compound, symmetry, system, theory, remark, result
Rh2AgF12, #2, -, PBEsol+U, without LO-TO splitting, highest-frequency Γ mode without LO–TO splitting 702 cm-1
Y3VO5(OH)3, P21/m, -, r2SCAN+U, -, mean force-constant self-term for Y 235 N/m; mean force-constant self-term for V 576 N/m; mean force-constant self-term for O 267 N/m; mean force-constant self-term for H 277 N/m
W2SrO6, #12, -, r2SCAN+U, -, mean force-constant self-term for Sr 90 N/m; mean force-constant self-term for W 563 N/m; mean force-constant self-term for O 233 N/m
ordered GeTe0.5Se0.5, #166, -, HSE06 with spin–orbit coupling, -, intrinsic carrier concentration at 300 K 4.8e+14 cm⁻³; intrinsic carrier concentration at 600 K 1.8e+17 cm⁻³; intrinsic carrier concentration at 900 K 2.4e+18 cm⁻³
PdNa2P2O7, #15, -, DFT-r2SCAN, -, ε(0) 5
CuMg2InSe4, Cm, -, r2SCAN with spin–orbit coupling, "The undoped crystal's own electrons and holes change the coefficient by 10 μV/K or more up to 10¹⁸ per cm³ at 300 K, up to 10¹⁹ at 600 K and up to 10²⁰ at 900 K, and the second set's often at heavier doping and lower temperature too. Those values, of which some even have their sign reversed, hang on the gap, and on giving electrons and holes the same relaxation time. r2SCAN usually makes a gap too narrow. HSE06 gives these bands a gap of 1.02 eV", thermoelectric power of the undoped crystal at 300 K -292 uV/K; thermoelectric power of the undoped crystal at 600 K -155 uV/K; thermoelectric power of the undoped crystal at 900 K -120 uV/K
ordered Mg0.8Hg0.2S, #160, -, DFT-r2SCAN, -, highest longitudinal-optic (LO) polar mode frequency 422 cm-1
Cu3PS4, #121, evaluated at temperature T = 300 K, DFT-r2SCAN, -, median heat-carrier MFP 80 nm; median group speed of heat-conducting phonon modes 2.8 km s⁻¹; median lifetime of heat-carrying phonons 29 ps
h-WO3, #193, -, r2SCAN with spin–orbit coupling, -, intrinsic a-axis conductivity normalised by the relaxation time τ at 900 K 0.00075 ×10¹⁸ per Ω m s; relaxation-time-normalized electrical conductivity of the undoped crystal parallel to the c axis at 900 K 0.0029 ×10¹⁸ per Ω m s
Zr4O5N2, #108, evaluated at temperature T = 600 K, DFT-r2SCAN, -, 100 × F_cubic/F_harmonic at classical thermal displacements 16; 100 × τ_4ph⁻¹/τ_total⁻¹ for heat-carrying modes 9; percentage contribution of tunneling to thermal conductivity 35
CuY3GeSe7, #173, holes in the valence band, HSE06 with spin–orbit coupling, -, maximum S²σ/τ at 300 K 4.2 ×10¹⁰ W/(m K² s); maximum S²σ/τ at 600 K 11 ×10¹⁰ W/(m K² s); maximum S²σ/τ at 900 K 15 ×10¹⁰ W/(m K² s)
MnZnLa2O6, #14, evaluated at temperature T = 600 K, r2SCAN+U, -, cutoff frequency for 50% of the phonon heat transport in 100 nm grains 63 cm-1; cutoff frequency for 90% of the phonon heat transport in 100 nm grains 347 cm-1